{"formula": "Ge3Pd4PtSr2", "sg": "#115", "xc": "DFT (r2SCAN)", "energy of formation [eV/atom]": -0.66}
{"formula": "C32H32N2O4Zn", "sg": "#5", "xc": "r2SCAN+rVV10", "energy of formation [eV/atom]": -0.13}
{"formula": "RhY3", "sg": "#63", "xc": "DFT (r2SCAN)", "energy of formation [eV/atom]": -0.48}
{"formula": "GaZn16Zr2", "sg": "#160", "xc": "DFT (r2SCAN)", "energy of formation [eV/atom]": -0.18}